Calculated properties

Formula  Space group  System  Method  Phonon-limited resistivity at 300 K [μΩ cm]
W3VC4  Pmm2  -  DFT (PBEsol)  22.4
Sc3Zn2Cd  P4/mmm  on the lattice of Sc3Zn2In  r2SCAN meta-GGA  28.2
IrAl3  Cmcm  -  DFT (PBEsol)  15.9
HfPtNiGa  P-6m2  -  DFT (PBEsol)  22.7
Cu5ZnAl2  Cmmm  on the lattice of Ni5ZnAl2  r2SCAN meta-GGA  3.1
Rh2CuGe  Fm-3m  -  r2SCAN meta-GGA  5.4
ScZrAl4  F-43m  on the lattice of ScZrGa4  DFT (PBEsol)  16.4
Y2ZnAl3  P63/mmc  -  r2SCAN meta-GGA  34.6
TiNiCuAl  P-6m2  -  DFT (PBEsol)  62.3
MgNi2Al  P63/mmc  -  r2SCAN meta-GGA  10.5
PtRu  R-3m  on the lattice of PtCu  DFT (PBEsol)  7.9
TiZrWN3  P-6  -  r2SCAN meta-GGA  43.2